First-principles data

crystal, space group, case, method, mean transverse strain ε_trans [%]
Y2Pt4ZnGa3 intermetallic, "P-4m2, No. 115", uniaxially strained by -2.4% along [110], r2SCAN, 0.806
Nb8V intermetallic, "I4/mmm, No. 139", uniaxially strained by -2.4% along [001], r2SCAN, 0.897
magnesium mercury telluride MgHg5Te6, "P3m1, No. 156", uniaxially strained by +1.5% along [11-20], r2SCAN, -0.530
zirconium hafnium platinum selenide Zr2Hf2PtSe10, "P3m1, No. 156", uniaxially strained by -0.75% along [11-20], r2SCAN+rVV10, 0.174
87R-silicon carbide, -, uniaxially strained by -1.5% along [1-100], HSE06, 0.228
FeGa4Al intermetallic, "I4/mcm, No. 140", uniaxially strained by +2% along [110], PBEsol, -0.493
Pb4CdS3Se2, "I4/mmm, No. 139", uniaxially strained by -2.4% along [001], HSE06, 0.257
Rb2VBr5, I4mm, -2.4% uniaxial strain along [001], r2SCAN, 0.917
ordered Ga0.2Al0.8As, "I-4m2, No. 119", uniaxially strained by -1% along [110], HSE06, 0.330
Rh4Co5Ni, P-6m2, +1% uniaxial strain along [11-20], PBEsol, -0.282
V4ZnAlC2, P-6m2, +2% uniaxial strain along [1-100], r2SCAN, -0.427
vanadium dioxide(R), -, uniaxially strained by +0.75% along [110], r2SCAN, -0.113
zirconium monotelluride (ZrTe), "P-6m2, No. 187", uniaxially strained by +2.4% along [11-20], r2SCAN, -0.680
Hg3SSe2, "P3m1, No. 156", uniaxially strained by -1% along [0001], r2SCAN, 0.320
Cs2TlCl5, I4mm, -0.75% uniaxial strain along [110], HSE06, 0.253
Ta4SnC2Se, "P-6m2, No. 187", uniaxially strained by -1.5% along [1-100], r2SCAN, 0.382